Calculated properties

the reaction Mo(CH2CHCH2)Cp(CO)2* → Mo(cyclo[CCHCHCHCH])(CH2CHCH2)(CO)2* + H* on Mo(321) precovered with 10.8 O per nm² (1.67 nm² cell) was studied in harmonic transition-state theory on rev-vdW-DF2 (remark: this method missed its lab check on clean surfaces' barriers; an adsorbed state may be short-lived; it may split as it lands; the barrier may be far too high, as the path may not begin at the reactant's lowest pose; may be too fast, as any rise to the separated fragments isn't counted), where its log10 of the forward rate coefficient in s⁻¹ at 200 °C equals 3.0, its log10 of the forward rate coefficient in s⁻¹ at 300 °C equals 4.2 and its log10 of the forward rate coefficient in s⁻¹ at 400 °C equals 5.1. the reaction Ir(MeCp)(cod)* → Ir(cyclo[C(CH2)CHCHCHCH])(cod)* + H* on Ir(211) precovered with 7.7 CO per nm² (1.82 nm² cell, cod: 1,5-cyclooctadiene) was studied in harmonic transition-state theory on rev-vdW-DF2 (remark: this method missed its lab check on clean surfaces' barriers; may be too fast, as any rise to the separated fragments isn't counted), where its log10 of the forward rate coefficient in s⁻¹ at 200 °C equals 7.9, its log10 of the forward rate coefficient in s⁻¹ at 300 °C equals 8.8 and its log10 of the forward rate coefficient in s⁻¹ at 400 °C equals 9.4. Within harmonic transition-state theory on r2SCAN+rVV10//rev-vdW-DF2, the reaction N2H4* → 2 NH2* on Ru(10-15) precovered with 1.2 dmpd per nm² (1.69 nm² cell, dmpd: 2,4-dimethylpentadienyl) (remark: the same calculation in rev-vdW-DF2 missed its lab check on clean surfaces' barriers) is found to have a log10 of the forward rate coefficient in s⁻¹ at 200 °C of 9.4, a log10 of the forward rate coefficient in s⁻¹ at 300 °C of 10.1, a log10 of the forward rate coefficient in s⁻¹ at 400 °C of 10.7 and a log10 of the reverse rate coefficient in s⁻¹ per surface site at 300 °C, for unit coverages of the reacting species of -13.8. the elementary step Rh(cyclo[CCH2CH2CHCHCH2CH2CH])(ads) → Rh(ads) + cyclo[CCH2CH2CHCHCH2CH2CH](ads) on Rh(211) at an O precoverage of 15.0 nm⁻² (1.07 nm² cell) was studied in harmonic transition-state theory on rev-vdW-DF2 (remark: this method missed its lab check on clean surfaces' barriers; the surface itself rearranges; the search may have missed a lower arrangement of the layer; a lower path may have been missed; only an estimate, as no saddle converged), where its log10 of the forward rate coefficient in s⁻¹ at 200 °C equals -2.8, its log10 of the forward rate coefficient in s⁻¹ at 300 °C equals 0.1 and its log10 of the forward rate coefficient in s⁻¹ at 400 °C equals 2.1. Within harmonic transition-state theory on rev-vdW-DF2, Al(CH3)F2(ads) → Al(CH3)F(ads) + F(ads) on the Pt(111) surface (remark: this method missed its lab check on barriers; a bond is so stretched that an adsorbate may be little more than its pieces) is found to have a log10 of the forward rate coefficient in s⁻¹ at 200 °C of -2.6, a log10 of the forward rate coefficient in s⁻¹ at 300 °C of 0.3, a log10 of the forward rate coefficient in s⁻¹ at 400 °C of 2.1 and a log10 of the reverse rate coefficient in s⁻¹ per surface site at 300 °C, for unit coverages of the reacting species of 13.1. Within harmonic transition-state theory on RPBE//rev-vdW-DF2, the reaction NiCp2* → Ni(cyclo[CCHCHCHCH])(Cp)* + H* on Ni/Si-terminated NiSi(111) precovered with 2.6 N(CH3)2 per nm² (1.54 nm² cell) (remark: may be too fast, as any rise to the separated fragments isn't counted; the reactant is unbound in this method, so this means little) is found to have a log10 of the forward rate coefficient in s⁻¹ at 200 °C of 6.6, a log10 of the forward rate coefficient in s⁻¹ at 300 °C of 7.9 and a log10 of the forward rate coefficient in s⁻¹ at 400 °C of 8.8. Within harmonic transition-state theory on RPBE//rev-vdW-DF2, the reaction CH3N(CH2)CH2* → CH3NCH2* + CH2* on Al/Cu-terminated θ-CuAl2(101) is found to have a log10 of the forward rate coefficient in s⁻¹ at 200 °C of 1.6, a log10 of the forward rate coefficient in s⁻¹ at 300 °C of 3.7, a log10 of the forward rate coefficient in s⁻¹ at 400 °C of 5.2 and a log10 of the reverse rate coefficient in s⁻¹ per surface site at 300 °C, for unit coverages of the reacting species of 0.4. Within harmonic transition-state theory on r2SCAN+rVV10//rev-vdW-DF2, CHCCCH* dissociation to CHCCC* + H* on the RuAl(110) surface exposing both Al and Ru (remark: the same calculation in rev-vdW-DF2 missed its lab check on barriers; the slab's lower magnetic state isn't used) is found to have a log10 of the forward rate coefficient in s⁻¹ at 200 °C of 5.6, a log10 of the forward rate coefficient in s⁻¹ at 300 °C of 7.0, a log10 of the forward rate coefficient in s⁻¹ at 400 °C of 8.0, a log10 of the reverse rate coefficient in s⁻¹ per surface site at 300 °C, for unit coverages of the reacting species of 5.4 and a log10 of the reactive sticking coefficient at 300 °C of 0.0. Within harmonic transition-state theory on rev-vdW-DF2, the reaction CpZrCl3* + Al(CH3)2Cl* → CpZrCl2* + Al(CH3)2Cl2* on the Al-terminated ZrAl3(110) surface (D0_23 structure) (remark: this method missed its lab check on barriers; further bonds break past the saddle) is found to have a common logarithm of the rate constant of the forward reaction in s⁻¹ per site, at 200 °C and unit coverages of 2.1, a common logarithm of the rate constant of the forward reaction in s⁻¹ per site, at 300 °C and unit coverages of 3.8, a common logarithm of the rate constant of the forward reaction in s⁻¹ per site, at 400 °C and unit coverages of 5.0 and a log10 of the reverse rate coefficient in s⁻¹ per surface site at 300 °C, for unit coverages of the reacting species of 1.9. CH3NH* → CH2NH* + H* on the Al-terminated Ni2Al3(10-11) surface was studied in harmonic transition-state theory on optB88-vdW//rev-vdW-DF2 (remark: the same calculation in rev-vdW-DF2 missed its lab check on barriers; the barrier may be too low, as DFT didn't follow the whole path), where its log10 of the forward rate coefficient in s⁻¹ at 200 °C equals 0.4, its log10 of the forward rate coefficient in s⁻¹ at 300 °C equals 2.6, its log10 of the forward rate coefficient in s⁻¹ at 400 °C equals 4.2 and its log10 of the reverse rate coefficient in s⁻¹ per surface site at 300 °C, for unit coverages of the reacting species equals 1.6. SiClI3* dissociation to SiI3* + Cl* on the CoSi2(110) surface exposing both Co and Si was studied in harmonic transition-state theory on RPBE//rev-vdW-DF2 (remark: a lower path, on which other bonds change too, may exist; the reactant is unbound in this method, so this means little), where its log10 of the forward rate coefficient in s⁻¹ at 200 °C equals 8.1, its log10 of the forward rate coefficient in s⁻¹ at 300 °C equals 9.0 and its log10 of the forward rate coefficient in s⁻¹ at 400 °C equals 9.6. Within harmonic transition-state theory on RPBE//rev-vdW-DF2, the decomposition of SiH3CH3* to SiH2CH3* + H* over silicon-terminated tetragonal MoSi2(112) with preadsorbed oxygen (12.1 atoms/nm²) (1.24 nm² cell) (remark: the surface itself rearranges; the layer has a lower arrangement that the search missed; may include a further rebuilding of the surface) is found to have a log10 of the forward rate coefficient in s⁻¹ at 200 °C of -2.7, a log10 of the forward rate coefficient in s⁻¹ at 300 °C of 0.0, a log10 of the forward rate coefficient in s⁻¹ at 400 °C of 1.9 and a log10 of the reverse rate coefficient in s⁻¹ per surface site at 300 °C, for unit coverages of the reacting species of 1.3.